{"formula": "InGaZnO4 (amorphous, 6.9 surface OH per nm²)", "case": "surface Ga atom (bonded to 3 O, and to O of the adsorbate; 1.0 Å below the adsorbate-free surface's top heavy atom) beside adsorbed atomic O, coverage 0.86 per nm²", "xc": "r2SCAN on r2SCAN+rVV10 geometries", "remark": "one small patch, and a learned potential made the glass; the surface is metastable, as it has a lower form; a bond of the surface opens", "ground-state q_Bader(Ga) [e]": 1.88, "Bader atomic charge q(Ga) in the core-hole final state, hole charge counted [e]": 2.27}